Computed values

When Ga5MgPt4 (Cm) is calculated with PET-OMat-S (machine-learned potential), the formation energy from the elements is -0.6 eV atom⁻¹.

When In substituting for Ag (site 1 of 3) in Ba2Ag4Ga3Al (C222) (1 in 12) is calculated with rev-vdW-DF2, the mean density of states in a window of roughly ±0.4 eV centred on EF is 0.550 states/eV per atom.

We ran PBEsol on RhIrLaSb2 (1 0 0) (P4/nmm) (film thickness 6.8 Å) and found that its mean density of states in a window of roughly ±0.2 eV centred on EF is 0.818 states/eV per atom.

When Z-phase CrTaN (1 0 1) (P4/nmm) (film thickness 11.1 Å) is calculated with r2SCAN, the surface energy γ is 3.8 J/m2.

When Al5CuPtCo (1 1 0) (P4mm) (film thickness 10.0 Å) is calculated with r2SCAN, the surface energy γ is 1.4 J/m2.

We ran PBEsol on the (10-10) surface of Mn5Ir (P-62m) (15.1 Å film) and found that its computed electronic band gap is 0.0 eV.

We ran r2SCAN on Cu4NiCo3 (Fmm2) and found that its volume is 11 Å³ per atom.

When AuHf4S8 (F-43m) is calculated with PBEsol, the lattice parameter a is 10.39 Å, the density is 6.919 g/cm3, the avg. NN distance rNN is 2.477 Å and the shortest interatomic distance is 2.394 Å.

We ran r2SCAN on NiVGe (0 0 1) (P21/m) (film thickness 20.1 Å) and found that its work function φ is 4.2 eV.

We ran PBEsol on CuIn6Sb2 (P-62m) and found that its lowest optical-branch frequency at the BZ center (negative for an imaginary mode) is 30.00 cm⁻¹.

We ran HSEsol on In5Ti2Zr (I4/mmm) and found that its mean density of states in a window of roughly ±0.2 eV centred on EF is 0.363 states/eV per atom.

When Al6NiRhCo4 (Imm2) is calculated with PBEsol, the near-EF spin polarization is 6.32 %, the maximum atom-resolved spin moment is 0.193 Bohr magnetons and the alloy formation enthalpy from the Immm parent compounds Rh5NiAl6 and Co5NiAl6 is 10.28 meV/atom.